DFT results

| Formula | Space group | System | Method | Remark | Work function [eV] |
|---|---|---|---|---|---|
| Ag3Cu2 | R-3m | (11-20) surface, 11.1 Å film | r²SCAN | - | 4.19 |
| Fe5V4Nb(110) surface | P4/mmm, no. 123 | 4.0 Å film | WC | doubtful | 4.12 |
| GaZn2Ti3(101) surface | P4/mmm, no. 123 | 8.1 Å film | HSE | - | 3.82 |
| InNiRuZr(110) surface | F-43m, no. 216 | 9.0 Å film | r²SCAN | - | 4.11 |
| YAgSn | P63mc | (10-10) surface, 8.1 Å film | WC | - | 4.24 |
| W5Mo3 | R32 | (10-10) surface, 8.2 Å film | HSE | - | 4.46 |
| MoV(110) surface | P4/nmm, no. 129 | 10.8 Å film | r²SCAN | - | 4.68 |
| Ir2Ti(010) surface | Cmmm, no. 65 | 11.8 Å film | optB88-vdW | - | 4.58 |
| Nb6Mo5Al | Immm | (001) surface, 13.6 Å film | HSE | - | 4.79 |
| NbNi | P4/mmm | (110) surface, 13.4 Å film | HSE | - | 4.03 |
| ZnAg2La3 | - | (110)-oriented slab, about 11 Å thick ({110} on the underlying cubic axes) | HSE | - | 2.85 |
| Au2Ti2C(10-11) surface | R-3m, no. 166 | 10.5 Å film | BEEF-vdW | - | 4.01 |
| ordered Hf0.5Zr0.5B2(11-20) surface | P6/mmm, no. 191 | 9.4 Å film | HSE | - | 4.08 |
| InRu2Y3(110) surface | P4/mmm, no. 123 | 9.7 Å film | r²SCAN | - | 3.59 |
| AgZrHfMg(110) surface | P4mm, no. 99 | 8.9 Å film | HSE | - | 3.76 |
| Ti4SiC2Sb(11-20) surface | P-6m2, no. 187 | 7.8 Å film | HSE12 | - | 3.74 |